With HSE06 + SOC, we obtain for electrons in Sr2Bi3 in Pnna, orthorhombic a Seebeck coefficient at 300 K (doping 1e+18 per cm³) of -7 μV/K, a Seebeck coefficient at 300 K (doping 1e+19 per cm³) of -7 μV/K and a Seebeck coefficient at 300 K (doping 1e+20 per cm³) of -7 μV/K.

With DFT-HSE06, we obtain for the (0 0 1) surface of Lu5Ru2O12 in C2/m, monoclinic (top layer a half layer of Ru, then 2 O, from the bulk band edges) a surface ionization energy of 7.14 eV.

Calculations on ZrMn2Si2 in I4/mmm, tetragonal with r2SCAN + SOC yield a magnetic anisotropy energy of 0.14 meV per magnetic atom.

Calculations on R3m BaTiO3(11-20) on Pmc21 InGaN2(100) [wurtzite (11-20)] with r2SCAN+rVV10 with HSE06 band edges yield a valence offset (film less substrate) of -1.92 eV and a conduction offset (film less substrate) of 0.15 eV.

With DFT-r2SCAN, we obtain for the 193Ir Mössbauer spectrum of CaIr2Al2 in P4/mbm, tetragonal a quadrupole splitting (Ir) of 4.79 mm/s, a field gradient Vzz (Ir) of 27.0 ×10²¹ V/m² and a field gradient's asymmetry (Ir) of 0.99.

With DFT-r2SCAN, we obtain for Na2AgNpSe4 in P2/m, monoclinic an energy above hull of 74 meV/atom.

Calculations on MgGa2TeSe3 in P1, triclinic with r2SCAN+rVV10 yield a rms displacement along one axis at 298 K (Mg) of 0.124 Å, a rms displacement along one axis at 298 K (Ga) of 0.111 Å, a rms displacement along one axis at 298 K (Te) of 0.110 Å and a rms displacement along one axis at 298 K (Se) of 0.111 Å.

With DFT-r2SCAN, we obtain for OsSi2 in C2/m, monoclinic a field gradient Vzz (Os) of -28.0 ×10²¹ V/m², a field gradient's asymmetry (Os) of 0.93, a quadrupole coupling size (Os) of 581 MHz and a highest NQR line (Os) of 330 MHz.

Calculations on MnCuAu2 in Pmmn, orthorhombic with r2SCAN + SOC yield an orbital moments (spins along b, Mn) of -0.009 μB and an orbital moments (spins along c, Mn) of 0.003 μB.

Calculations on Nb incorporated on the Zr sublattice in Sr7Zr(BO3)6 in R-3, rhombohedral (in the growth that favours it most) with r2SCAN with HSE06 band edges yield a formation energy with Fermi level in mid gap of -0.08 eV.

With DFT-r2SCAN, we obtain for Ti2Ir in I4/mmm a field gradient Vzz (Ir) of -11.0 ×10²¹ V/m² and a field gradient's asymmetry (Ir) of 0.00.

Calculations on Cr incorporated on the Ta sublattice in orthorhombic BiTaO4 (in the growth that favours it most) with r2SCAN with HSE06 band edges yield a formation energy with Fermi level at valence band top (charge +1) of -0.17 eV.

With DFT-HSE06, we obtain for Ra2CaPtO6 in Fm-3m, cubic a calculated band gap of 0.72 eV.

Calculations on alpha-OsP4 with DFT-r2SCAN yield a field gradient Vzz (Os) of 27.9 ×10²¹ V/m², a field gradient's asymmetry (Os) of 0.44, a quadrupole coupling size (Os) of 580 MHz and a highest NQR line (Os) of 299 MHz.

With r2SCAN + SOC, we obtain for VCoRhCu in F-43m a magnetic anisotropy constant of -0.38 MJ/m³ and a magnetic anisotropy energy of -0.11 meV per magnetic atom.

Calculations on indium monoselenide (0001) (P63/mmc) covered by BaCu2Se2(101) (Pnma) with r2SCAN+rVV10 yield a work of separation of 0.31 J/m², a shortest distance across of 2.36 Å and an interface dipole of 0.09 eV.

Calculations on AgPSe in Pnma, orthorhombic with r2SCAN + SOC (remark: The undoped crystal's own electrons and holes change the coefficient by 10 μV/K or more up to 10²⁰ per cm³ at 300 K, up to 10²⁰ at 600 K and up to 10²¹ at 900 K, and the second set's often at heavier doping and lower temperature too. Those values, of which some even have their sign reversed, hang on the overlap, and on giving electrons and holes the same relaxation time. r2SCAN can close a real gap) yield a undoped Seebeck coefficient (c, 300 K) of 9 μV/K.

Calculations on Rb2CuV2O4(PO4)2 in P21/c (at 300 K) with DFT-r2SCAN yield a lattice thermal conductivity within one 100 nm grain (a) of 0.79 W/(m K).

With DFT-r2SCAN, we obtain for the 189Os Mössbauer spectrum of CuOsF7 in Imma a quadrupole coupling (Os) of -15.91 mm/s, a field gradient Vzz (Os) of -22.3 ×10²¹ V/m² and a field gradient's asymmetry (Os) of 0.23.

Calculations on W incorporated on the Ta sublattice in trirutile ZnTa2O6 with r2SCAN with HSE06 band edges yield a transition level above valence band (-2/-3) of 4.29 eV and a transition level below conduction band (-2/-3) of 0.18 eV.

Calculations on La2NiIrO6 in P-1, triclinic with r2SCAN+U yield a sizes of spin moments (with spin-orbit coupling, Ir) of 0.15 μB.

With r2SCAN+rVV10, we obtain for KTl2TbCl6 in P21/c (remark: 4f levels left out) a calculated band gap with spin-orbit coupling of 4.29 eV and a calculated least direct gap with spin-orbit coupling of 4.30 eV.

Calculations on the 197Au Mössbauer spectrum of YMg3Au4 in P4/mmm, tetragonal with DFT-r2SCAN yield a quadrupole splitting (Au) of 0.34 mm/s, a field gradient Vzz (Au) of 2.81 ×10²¹ V/m² and a field gradient's asymmetry (Au) of 0.98.

Calculations on AgCuCdSiTe4 in I-4, tetragonal with GW (G0W0@r2SCAN) yield a calculated least direct gap of 1.23 eV, a calculated band gap with spin-orbit coupling of 1.05 eV and a calculated least direct gap with spin-orbit coupling of 1.05 eV.

With r2SCAN + SOC, we obtain for MnAl3 in P42/mnm, tetragonal an orbital moments (spins along c, Mn) of 0.019 μB and an orbital moments (spins along a, Mn) of 0.017 μB.

With G0W0@HSE06, we obtain for HoNiSb in F-43m, cubic (on the r2SCAN structure) (remark: 4f levels left out) a calculated least direct gap of 1.58 eV.

With DFT-r2SCAN, we obtain for RbBa2Os3O12 in R-3m a Curie temperature of 43 K and a magnon bandwidth of 192 meV.

Calculations on Li2CoCrO4 in P2/m, monoclinic with r2SCAN + SOC yield an orbital moments (spins along [0.08 0 1], Cr) of -0.022 μB and an orbital moments (spins along [401], Cr) of -0.020 μB.

Calculations on TaFeIrGa in F-43m, cubic with r2SCAN + SOC yield a magnetic anisotropy energy of -1.4 meV per magnetic atom.

With r2SCAN + SOC, we obtain for Na2MnN2 in Ibam, orthorhombic an orbital moments (spins along [1 0.01 0], Mn) of -0.019 μB and an orbital moments (spins along [−0.02 1 0], Mn) of -0.016 μB.

Calculations on Na2FeO4 in Cmcm with r2SCAN + SOC yield a magnetic anisotropy constant of 0.0019 MJ/m³ and a magnetic anisotropy energy of 0.0011 meV per magnetic atom.

With r2SCAN with HSE06 band edges, we obtain for Nb on Hf's site in HfSnSi2O7 in C2 a transition level below conduction band (+1/0) of 1.90 eV and a transition level below conduction band (0/-1) of 1.21 eV.